formula & system & functional & remark & result \\
\hline
a-Y–O (40 at.% Y and 60 at.% O) & Zn$_\text{Y}$ center, mean over sites & HSE & this method failed its lab check; a learned potential made the glass & transition level above valence band (0/-1) 0.87 eV; transition level below conduction band (0/-1) 4.33 eV \\
a-Hf–O (33.3 at.% Hf and 66.7 at.% O) & holes trapped by the film itself, mean over sites & r²SCAN & the same calculation in HSE06 failed its lab check; a learned potential made the glass & transition level above valence band (+2/+1) 0.81 eV; transition level above valence band (+1/0) 0.35 eV; transition level above valence band (+2/0) 0.58 eV \\
a-La–Al–O (20 at.% La, 20 at.% Al and 60 at.% O) & C$_\text{i}$ center, mean over sites & HSE & this method failed its lab check; a learned potential made the glass & transition level above valence band (0/-1) 3.48 eV; transition level below conduction band (0/-1) 1.79 eV; transition level above valence band (-1/-2) 4.04 eV; transition level below conduction band (-1/-2) 1.23 eV; transition level above valence band (-2/-3) 4.01 eV; transition level below conduction band (-2/-3) 1.26 eV \\